First-principles data

[HSE] scheelite-type CrErO4(001) surface, 5.6 Å slab (remark: doubtful: it includes the strain energy of another functional's geometry): surface energy = 0.53 J/m2
[LDA] ScTaCo2Bi2 in Pmn21, (100) surface, 8.6 Å film (remark: doubtful: it includes the strain energy of another functional's geometry): surface energy = 1.73 J/m2
[GGA-PBEsol] CsNO3Os(010) surface in Pnma, 3.6 Å slab: surface energy = 0.12 J/m2
[HSE12] NbNi4(001) surface in Imma, 12.2 Å slab (remark: doubtful: it includes the strain energy of another functional's geometry): surface energy = 2.33 J/m2
[EAM (force field)] Ti4Fe in I4/m, (100) surface, 14.1 Å film: surface energy = 1.77 J/m2
[BLYP] HfMoPdTi(110) surface in P4mm, 9.1 Å slab (remark: doubtful: it includes the strain energy of another functional's geometry): surface energy = 1.48 J/m2
[GGA-PBEsol] eta-manganese(II) nitride(101) surface, 5.4 Å slab (remark: not the ground state; doubtful: the cells may be in different spin or electronic states, so their differences needn't come from the stated change): surface energy = 1.48 J/m2
[r²SCAN] CuAl2-type AgIn2(100) surface, 6.8 Å slab: surface energy = 0.58 J/m2